Calculated properties

formula  space group  case  functional  remark  result  measured
AlFeGe  I4mm, tetragonal  Sn atom occupying a Ge lattice site (SnGe), 1 in 9  DFT-LDA  doubtful: it includes the strain energy of another functional's geometry  substitution energy 1.07 eV  -
AlB2-type Si2Y(10-11) surface  -  13.1 Å film  DFT (r2SCAN)  -  mean distance to the nearest neighbour 2.559 Å; distance between the film's outermost nuclei 11.57 Å; shortest distance between two atoms 2.340 Å  -
Al2As3Ga3N2(11-20) surface  R3m, rhombohedral  5.5 Å film  hybrid DFT (HSE06)  -  calculated smallest direct gap 1.205 eV  -
MgPt2Y  -  film, in (110) orientation,, about 7 Å thick, with Al for the outermost Mg  DFT (r2SCAN)  doubtful  work function 3.68 eV  -
Zr4BN2  P21/m  -  DFT-LDA  -  density of states within about 0.4 eV of the Fermi level 0.454 states/eV per atom  -
C4MoSiTi2  P3m1, trigonal  B atom occupying a C lattice site (BC) (next to 1 Si and 3 Ti), 1 in 16  hybrid DFT (HSE06)  -  density of states within about 0.4 eV of the Fermi level 0.199 states/eV per atom  -
Al2O3  Pbcn  As substituting for Al, 1 in 16  hybrid DFT (HSE06)  -  calculated widest gap near the Fermi level 5.375 eV; calculated gap between filled and empty levels 5.375 eV  undoped Al2O3 (sapphire, R-3c): band gap = 9.0 eV (300 K)
Al4HfNi2Y  Amm2, orthorhombic  neutral antisite Al on the Ni sublattice (AlNi) (next to 6 Al and 3 Hf), 32-atom cell, from the pure elements  SevenNet-0 (machine-learned potential)  -  defect formation energy 1.23 eV  -